MACE-MPA-0 (machine-learned potential) gives Y2ScAlO6 in #148 a formation energy of -3.51 eV/atom.
N12 predicts that the (11-20) Cd4HgS4Se surface in #160 (slab thickness = 6.2 Å) has a calculated band gap of 1.65 eV.
PBEsol gives Hf at the Ti position in Ti6Al2N in #225 (1 in every 24 substituted) a density of states within about 0.4 eV of the Fermi level of 1.045 states/eV per atom.
PBEsol gives I substituting for Te (next to 3 Cu and 1 Ga) in CuGaTe2 in P3m1 (1 in 18) a substitution energy of 0.20 eV.
MS2 predicts that Ba2SrCu3As3 in #155 (remark: doubtful: it includes the strain energy of another functional's geometry) has a formation energy of -0.77 eV/atom.
r²SCAN predicts that Mn at the Mo position in Ti4MoCu3 in #123 (1 in every 4 substituted) (remark: doubtful) has a lattice constant a of 3.109 Å, a lattice constant c of 12.08 Å, a mean distance from the doped site to its 8 nearest neighbours of 2.626 Å and a change in volume per atom of -1.082 %.
vdW-DF2 predicts that a substitutional Ag impurity (site 1 of 2) in Ge in #96 (1 in every 48 substituted) has a calculated gap between filled and empty levels of 0.000 eV.
r2SCAN+rVV10 gives Nb3CoSb in #11 a volume of 17.6 Å³/atom.
PBEsol predicts that Pb3GeSi4C4Sn4 in #5 (remark: doubtful: it relaxed to a cell whose proportions differ from the given one's by over 8%) has a density of states within about 0.4 eV of the Fermi level of 0.188 states/eV per atom and an energy of mixing from GeSiCSn and PbSiCSn in the I212121 structure of 25.02 meV/atom.
MACE-MPA-0 (machine-learned potential) gives Co at the Si position in Hf3Si2 in #127 (1 in every 12 substituted) a substitution energy of 1.71 eV.
SG4 predicts that the (110) ScZrIrAg surface in #216 (slab thickness = 7.0 Å) (remark: doubtful: it includes the strain energy of another functional's geometry) has a surface energy of 1.51 J/m2.
PBEsol predicts that the (100) LaIr2GaGe surface in #129 (slab thickness = 10.5 Å) has a density of states within about 0.2 eV of the Fermi level of 0.611 states/eV per atom.
HSE06 gives the (110) BaScAuTe3 surface in #63 (slab thickness = 12.5 Å) (remark: doubtful: the cells may differ in a second way, such as a distortion that only some of them made, so their differences needn't come from the stated change) a calculated band gap of 1.55 eV.
BLYP predicts that a neutral O vacancy in Sr2GaTaO6 in Fm-3m (40-atom cell) has a calculated widest gap near the Fermi level of 2.451 eV and a calculated gap between filled and empty levels of 2.451 eV.
TM predicts that a freestanding sheet of TiMoSeTe3 in #12 (1L) (remark: doubtful) has a work function of 5.10 eV.
HSE12s predicts that the (010) Y3Au4Ga2 surface in #12 (slab thickness = 9.0 Å) has a density of states within about 0.2 eV of the Fermi level of 0.537 states/eV per atom.
HSE06 gives a neutral missing Ag atom in Mg4Ag3 in #148 (28 atoms per supercell) (remark: doubtful) a density of states within about 0.4 eV of the Fermi level of 0.293 states/eV per atom.
r²SCAN gives the (010) Sr3SSe2 surface in #71 (slab thickness = 6.1 Å) a calculated smallest direct gap of 2.983 eV.
PBEsol gives a neutral missing Cd atom in Cd4OF6 in #137 (44 atoms per supercell) a net spin moment of the cell of 2 μB and a largest spin moment on one atom of 0.757 μB.
MS-B86bl predicts that In at the Al position in Ca2Rh3Al in #166 (1 in every 4 substituted) has a density of states within about 0.4 eV of the Fermi level of 0.653 states/eV per atom.
LDA (VWN) predicts that the (001) PuSb surface in #225 (slab thickness = 15.3 Å) (remark: doubtful: it includes the strain energy of another functional's geometry) has a surface energy of 0.83 J/m2.
r2SCAN+D3(BJ) gives the (110) CaPtP surface in #26 (slab thickness = 11.5 Å) a surface energy of 1.67 J/m2.
HSE06 predicts that KTlCl2 in #225 has a volume of 28.6 Å³/atom.
r²SCAN gives I at the Cl position in Rb2NbCl6 in #225 (1 in every 24 substituted) a density of states within about 0.4 eV of the Fermi level of 0.806 states/eV per atom.
OFR2 gives TiNbW2N4 in #38 a density of states within about 0.4 eV of the Fermi level of 0.282 states/eV per atom.
PBEsol predicts that Ag2CuSnSe4 in #121 has a formation energy of -0.18 eV/atom.
r²SCAN gives Sr6LiMgIn4 in #12 a mean distance from Mg to its 14 nearest neighbours of 3.783 Å and a mean distance from Li to its 14 nearest neighbours of 3.784 Å.
SG4 predicts that La4Ru4SnGeSi2 in #107 has a formation energy of -0.71 eV/atom.
MS-PBEl gives In at the Ge position (next to 3 Ir and 6 Mg) in MgIrGe in #189 (1 in every 9 substituted) a density of states within about 0.4 eV of the Fermi level of 0.328 states/eV per atom.
PBEsol predicts that the neutral Ge self-interstitial in SnGe13 in #44 (28 atoms per supercell) has a largest shift of a host atom of 0.231 Å.
r²SCAN gives the (10-10) Rb2NaP surface in #194 (slab thickness = 18.2 Å) a mean distance to the nearest neighbour of 3.116 Å, a distance between the film's outermost nuclei of 18.24 Å and a shortest distance between two atoms of 2.655 Å.
r2SCAN+D3(BJ) predicts that Ti2InGa in #123 has a density of states within about 0.2 eV of the Fermi level of 0.662 states/eV per atom and a mean Fermi velocity of 3.614 10⁵ m/s.